According to HSE06, M-type GdTaO4 (C2/c) has a calculated bandgap energy of 5.73 eV.
According to HSE06, Sr2Ti6O11N2 (Cm) has a calculated bandgap energy of 3.62 eV.